With PBEsol ΔSCF on r2SCAN+rVV10 geometries, we obtain for a surface Al atom (bonded to 3 O, and to Cl of the adsorbate; 0.4 Å above the adsorbate-free surface's top heavy atom; one of 3 alike) beside intact adsorbed TiCl4 on bare α-Al2O3(0001) (coverage 0.73 per nm²) (remark: its lab check passed, but had no case like this; partly dissociated, with a bond stretched by over 18%; its calibration, in a metal, may not carry over) an E_B(Al 2p3/2) (adsorbate-free surface E_vac = 0, calibrated to one experimental line) of 78.89 eV.